clean W(110) surface versus an a-SiO2 surface with 4.1 OH groups per nm², initial uptake of HfCl4 after the inhibitor isopropanol (100 Pa; a layer with a one-molecule gap in each cell wherever it stays), precursor pressure of 10 Pa
functional: transition-state theory on r2SCAN+rVV10 (no better than guessing on published processes)
remark: this method missed its lab check on sticking probabilities; first steps on ideal surfaces, not a film's selectivity; one patch of a glass that a learned potential made; the slab has a lower form; this approach missed its lab check on selectivity; uptake on SiO2 is rough; uptake on W(110) is rough
log10 of the uptake rate on W(110) over that on SiO2 (150 °C): 0.0
log10 of the uptake rate on W(110) over that on SiO2 (250 °C): 0.0
log10 of the uptake rate on W(110) over that on SiO2 (350 °C): 0.0